First-principles data

| compound | space group | method | result |
|---|---|---|---|
| Pu2Ir3Al | R-3m | r²SCAN | resistivity × MFP, worst axis 21.5 ×10⁻¹⁶ Ω m² |
| Ir1 Rh5 Sc2 | Pbam, orthorhombic | r²SCAN | resistivity × MFP, worst axis 9.76 ×10⁻¹⁶ Ω m² |
| Au4 Bi2 In1 Sn1 | Imma, orthorhombic | r²SCAN | resistivity × MFP, worst axis 10.9 ×10⁻¹⁶ Ω m² |
| Ir1 La1 Ta1 | P4/nmm, tetragonal | r²SCAN | resistivity × MFP, worst axis 15.7 ×10⁻¹⁶ Ω m² |
| TaNbSe3 | P21/m | r²SCAN | resistivity × MFP, worst axis 75.1 ×10⁻¹⁶ Ω m² |
| Au2Ge3 | P63/mmc | r²SCAN | resistivity × MFP, worst axis 13.2 ×10⁻¹⁶ Ω m² |
| Co1 Se3 U1 | Pnma, orthorhombic | r²SCAN | resistivity × MFP, worst axis 141 ×10⁻¹⁶ Ω m²; spin polarisation of the current 100 % |
| Ca2 Mg3 Pd2 | C2/m, monoclinic | r²SCAN | resistivity × MFP, worst axis 17.3 ×10⁻¹⁶ Ω m² |
| Pd1 Pt1 Rh1 Ru1 | P4mm, tetragonal | r²SCAN | resistivity × MFP, worst axis 9.98 ×10⁻¹⁶ Ω m² |
| Ir1 Ni1 Sc1 Zn1 | Pmmm, orthorhombic | r²SCAN | resistivity × MFP, worst axis 34.3 ×10⁻¹⁶ Ω m² |
| Co1 Fe2 Pt5 | Pbam, orthorhombic | r²SCAN | resistivity × MFP, worst axis 17.0 ×10⁻¹⁶ Ω m²; spin polarisation of the current 47 % |
| In3 Mg2 Sc3 | Immm, orthorhombic | r²SCAN | resistivity × MFP, worst axis 29.7 ×10⁻¹⁶ Ω m² |